Simulation summary

We ran r²SCAN+rVV10 on a free-standing (011) film of 8 cation layers cut from polar orthorhombic (Pca21) Hf0.5Zr0.5O2 (polar axis c, Hf and Zr in alternate planes, with 2 × (F⁻ added on the positive face and O replaced by F on the negative face) per 37 Å² cell, faces named by its polarization as cut) (remark: not checked against measurements; the film left that phase as it relaxed, and what it became depends on the search) and found that its average bond length in cation layer 7 from the positive polar surface is 2.132 Å and its average bond length in cation layer 8 from the positive polar surface is 2.076 Å. When the reaction SiH3(g) + H* → SiH4(g) (abstraction by a radical) at a surface Ge atom on Ge(111) surface with H termination (periodic surface cell, 1.25 nm²) is calculated with r²SCAN+rVV10 (remark: other bonds change too), the zero-point vibrational energy (ZPVE) correction to the adsorption energy of the reactant before it reacts is 0.09 eV. We ran transition-state theory on RPBE with PBEsol's prefactor on a Pt adatom on Ti(0001) (remark: the same calculation in r2SCAN+rVV10 missed its lab check on barriers) and found that its single-path hopping rate in the most favorable direction at 25 °C is 2.1e+08 s⁻¹, its single-path hopping rate in the most favorable direction at 100 °C is 1.4e+09 s⁻¹, its single-path hopping rate in the most favorable direction at 250 °C is 1.1e+10 s⁻¹ and its single-path hopping rate in the most favorable direction at 400 °C is 3.7e+10 s⁻¹. We ran ωB97M-V//ωB97X-D3(BJ) on the gas-phase dissociative ionization e⁻ + CH2C≡CH → CHCCH⁺ + H + 2 e⁻ (parent molecule: propargyl radical) (remark: not checked against measurements) and found that its thermodynamic threshold (T = 0 K) is 13.05 eV. We ran r2SCAN on W (Im-3m) (in tension along [111], other stresses relaxed) and found that its elastic strain energy per atom under a tensile strain of 15% is 281.7 meV atom⁻¹, its elastic strain energy per atom under a tensile strain of 17.5% is 362.1 meV atom⁻¹, its elastic strain energy per atom under a tensile strain of 20% is 448.4 meV atom⁻¹, its elastic strain energy per atom under a tensile strain of 22.5% is 539.4 meV atom⁻¹, its elastic strain energy per atom under a tensile strain of 25% is 633.0 meV atom⁻¹ and its elastic strain energy per atom under a tensile strain of 27.5% is 726.3 meV atom⁻¹. We ran harmonic transition-state theory on r²SCAN+rVV10//rev-vdW-DF2 on Ta((CH3)3CNH2)(NH)* → Ta(NH)* + (CH3)3CNH2* on the N-terminated ε-TaN(10-11) surface (remark: the same calculation in rev-vdW-DF2 missed its lab check on barriers; the barrier may be far too high, as the path may not begin at the reactant's lowest pose) and found that its log10 of the forward rate constant in s⁻¹ at 200 °C is -2.3, its log10 of the forward rate constant in s⁻¹ at 300 °C is 0.5, its log10 of the forward rate constant in s⁻¹ at 400 °C is 2.5 and its log10 of the reverse rate constant in s⁻¹ at 300 °C, per site at unit coverages is -0.8. When H_N in Al1 N1 (spin-1/2 defect with net charge -1, off-site H in a vacancy-interstitial-type geometry) is calculated with PBEsol (remark: from a small supercell, whose images affect the defect strongly), the interatomic distance between H and the 4th through 5th closest of the aluminum atoms adjacent to it or to its unrelaxed position is 2.40 Å, the radial force constant for the 4th to 5th shortest H–Al contacts (counting Al atoms neighbouring H or its unrelaxed site) is -1.0 eV/Å², the H–N distance (3rd to 4th nearest N among the neighbors of H and of its initial site) is 2.46 Å, the H–N stretching force constant for the 3rd to 4th nearest N among the neighbors of H and of its initial site is 2.3 eV/Å², the distance r(H–Al) to the 6th nearest Al (counting atoms neighbouring H or its site before relaxation) is 3.19 Å and the H–Al stretching force constant for the 6th nearest Al among the neighbors of H and of its initial site is -0.1 eV/Å². We ran harmonic transition-state theory on r²SCAN+rVV10//rev-vdW-DF2 on AlH3Cl* dissociation to AlH3* + Cl* on the IrAl(110) surface exposing both Al and Ir (remark: the same calculation in rev-vdW-DF2 missed its lab check on barriers; a bond is so stretched that an adsorbate may be little more than its pieces) and found that its log10 of the forward rate constant in s⁻¹ at 200 °C is 5.4, its log10 of the forward rate constant in s⁻¹ at 300 °C is 6.8, its log10 of the forward rate constant in s⁻¹ at 400 °C is 7.7 and its log10 of the reverse rate constant in s⁻¹ at 300 °C, per site at unit coverages is 9.5. When Re on Si's site in 4H-SiC (P63mc) (on the hexagonal site of Si, net spin 1 μB at charge 0 and 0 μB at charge -1) is calculated with HISS, the configuration coordinate displacement ΔQ for the 0/-1 transition is 0.79 amu^½ Å and the maximum displacement of any atom between the q = 0 and q = -1 geometries is 0.07 Å. We ran HSE06+rVV10 on r²SCAN+rVV10 geometries on one Fe atom on free-standing monolayer 1H-MoS2 with a 21.8° tilt boundary of pentagons and heptagons, with S-S bonds (remark: the same calculation in r2SCAN+rVV10 missed its lab check) and found that its E_b at the lowest-energy site, relative to the free atom (positive = bound) is 4.80 eV, its E_TS − E_free atom for penetration through the sheet is -3.87 eV, its most favorable site energy, adatom on the perfect sheet as reference is -3.76 eV and its transition-state energy for passing through the sheet, relative to an adatom on the pristine sheet is -2.84 eV. We ran HSE06 on r²SCAN geometries on an O atom (bonded to 3 Ga; 3.08 Å from the defect) at an O vacancy holding one H (charge -1; as H on metal; the missing O was bonded to 3 Ga; nearest metals Ga at 1.6 Å, Ga at 1.6 Å, Ga at 2.1 Å, Ga at 3.3 Å and Ga at 3.4 Å) in amorphous Ga2O3 (remark: such values missed their lab check; a learned potential made the glass; metals trap two of the electrons, and in HSE06 such forms are almost never as stable as charge +1; the sign means little, as η is near 1) and found that its ¹⁷O quadrupole coupling constant (C_Q) is -3.48 MHz. When an N atom (bonded to Ru of the surface) of reacted NF3 (split into N (on Ru) and 3 × F (on Ru)) on uncovered (0001) face of ruthenium (surface coverage 0.99 nm⁻²) is calculated with RPBE ΔSCF on r²SCAN+rVV10 geometries (remark: not checked against measurements; other products may be lower), the N 1s binding energy shift relative to N bonded to 3 F in gas-phase NF3, with the work function of the adsorbate-free surface added is -12.14 eV.